First-principles data

Calculations on the elementary step SiHI* + * → SiI* + H* on NbSi2(10-12) with Si termination with optB88-vdW//rev-vdW-DF2 (remark: not checked against measurements; a pose with a barely broken bond is lower) yield a reaction energy (each species adsorbed separately) of -0.45 eV.
With r2SCAN+rVV10, we obtain for the reaction Ru(tmm)(CO)3 → Ru(tmm)(CO)2* + CO (Ru(tmm)(CO)3 = tricarbonyl(trimethylenemethane)ruthenium) on AlN(0001) with 0.75 ML NH2 + 0.25 ML NH3 on the surface Al atoms (simulation cell cross-section 1.00 nm²) (remark: not checked against measurements; the polar slab has an unscreened field) a reaction energy (from the separated reactants to the adsorbed products) of 0.58 eV, a reaction energy (from the separated reactants to the separated products) of 0.76 eV and a desorption energy of the gaseous product of 0.17 eV.